tetragonal Np (neptunium) (P4/nmm) ((001) in-plane biaxial strain of +3.6%, no out-of-plane cell relaxation) was studied in r2SCAN meta-GGA, where its lowest optical phonon at the zone centre (negative if imaginary) equals 44.28 cm⁻¹.

tetragonal Hf5In2Sn (I4/mmm) was studied in OFR2, where its calculated band gap equals 0.00 eV.

Within GGA-PBEsol, orthorhombic MoPt2 (Immm) (pressure: 12 GPa) is found to have a density of states within about 0.2 eV of the Fermi level of 0.571 states/eV per atom and a mean Fermi velocity of 5.668 10⁵ m/s.

orthorhombic Ti2VPt (Ama2) was studied in HSE06 hybrid DFT, where its calculated band gap equals 0.00 eV.